formula & space group & theory & result \\
\hline
hexagonal La$_2$P$_2$Pt & P6$_3$/mmc & r²SCAN & mean atoms-in-molecules (AIM) charge on La 1.70 e; mean atoms-in-molecules (AIM) charge on Pt -0.91 e; mean atoms-in-molecules (AIM) charge on P -1.25 e \\
Au3Zn8 & C2/m & r²SCAN & ε$_1$ at 633 nm -26; imaginary part of the dielectric function at 633 nm 25 \\